First-principles data

Calculations on TaAlO4 (P-4m2, no. 115) with HSE06 hybrid DFT yield a computed VBM–CBM gap of 4.49 eV. With GGA-PBEsol, we obtain for HfSi5N8 (I-4, no. 82) a computed VBM–CBM gap of 3.31 eV. Calculations on PbCd2ZnSe4 (P3m1) (at 6 GPa) with HSE06@PBE yield a computed VBM–CBM gap of 1.64 eV. With GW (G₀W₀@PBE), we obtain for CdZnF4 (Cmmm) (-1% uniaxial strain along [100]) a computed VBM–CBM gap of 6.02 eV. Calculations on ZrHfN2 (P-3m1, no. 164) with DFT-LDA yield a computed VBM–CBM gap of 0.00 eV. With GGA-PBEsol, we obtain for SnCd2GeO6 (R3, no. 146) a computed VBM–CBM gap of 1.50 eV. Calculations on ZrSiC2 (P3m1, no. 156) (P3m1 configuration, 38% heteroatomic pairs) with HSE06 hybrid DFT yield a computed VBM–CBM gap of 0.78 eV. Calculations on MoWO6 (P4mm, no. 99) ((001) biaxial strain, ε = -2.4%) with HSE06@PBE yield a computed VBM–CBM gap of 1.79 eV. Calculations on NiCoFe (P2/m, no. 10) (-0.8% [001] uniaxial strain) with GGA-PBEsol yield a computed VBM–CBM gap of 0.00 eV. Calculations on H2PbNi2As2O10 (C2/m, no. 12) with DFT-LDA (remark: not the ground state) yield a computed VBM–CBM gap of 0.19 eV. With rev-vdW-DF2, we obtain for Ni2CoMn (Pmmm, no. 47) a computed VBM–CBM gap of 0.00 eV. With DFT-LDA, we obtain for CoMn (P-6m2, no. 187) (-1.5% [0001] uniaxial strain) a computed VBM–CBM gap of 0.00 eV. Calculations on ZrHf3O8 (P-4m2, no. 115) ((001) biaxial strain, ε = +2.4%) with PBE0@PBE yield a computed VBM–CBM gap of 6.64 eV. Calculations on ZrSi2O6 (C2, no. 5) (+2% [100] uniaxial strain) with WC yield a computed VBM–CBM gap of 5.21 eV. Calculations on LiH2N (I-4) (at 2 GPa) with r2SCAN+rVV10 yield a computed VBM–CBM gap of 4.16 eV. With HSE06 hybrid DFT, we obtain for GaInAs2 (R3m, no. 160) (lattice parameters set to InGaSb2 values) a computed VBM–CBM gap of 0.00 eV. Experimentally, Ga0.5In0.5As (alloy) has a band gap of 0.8 eV (polycrystal, 100 K, direct, n = 5e16 to 2.5e18 cm-3, photoconductivity). Calculations on YScInN3 (Imm2) with HSE06 hybrid DFT yield a computed VBM–CBM gap of 2.28 eV. Calculations on In3GaN4 (P3m1) (+1.5% biaxial strain in the (0001) plane) with HSE06 hybrid DFT yield a computed VBM–CBM gap of 0.99 eV. Calculations on ZnSc2O4 spinel with GGA-PBE yield a computed VBM–CBM gap of 2.96 eV. With HSE06 hybrid DFT, we obtain for TiPBr (P3m1, no. 156) (-1.5% biaxial strain in (0001), no Poisson relaxation) a computed VBM–CBM gap of 1.66 eV. Calculations on In2GaScN4 (P3m1) with GGA-PBEsol yield a computed VBM–CBM gap of 0.89 eV. With HSE06@PBE, we obtain for a sheet of In2Ga4Se3S3 (+6% uniaxial strain along a shortest lattice vector, other dimensions held) a computed VBM–CBM gap of 2.14 eV. Calculations on MoWSe3Te (P3m1, no. 156) with HSE06@PBE yield a computed VBM–CBM gap of 1.07 eV. Calculations on Ni3Co3Fe2 (P-4m2, no. 115) ([110], [001] shear strain component = +3%) with GGA-PBEsol yield a computed VBM–CBM gap of 0.00 eV.